DFT results

When Cu4PtTa (F-43m, No. 216) is calculated with PET-OMat-S (machine-learned potential) (remark: without LO-TO splitting), the highest-frequency Γ mode without LO–TO splitting is 376 1/cm.